Calculated properties

| Compound | Space group | Method | Result |
|---|---|---|---|
| (2 1 1) PtS-type platinum monoxide surface | - | r2SCAN | work function φ 5.93 eV |
| CoPO4 | Cc | HSE06, on the structure from r²SCAN+U, of the electrons alone, at long wavelengths | HSE06 refractive index 1.773; HSE06-calculated refractive-index anisotropy Δn 0.066 |
| Zn4O(AsO4)2 | P21/c | r²SCANh, of the electrons alone, at long wavelengths | Δn 0.017; RI 1.831 |
| hafnium orthosilicate | No. 141 | r2SCAN | r2SCAN-BTE phonon thermal conductivity at 300 K, maximised over all directions 22.23 W m⁻¹ K⁻¹ |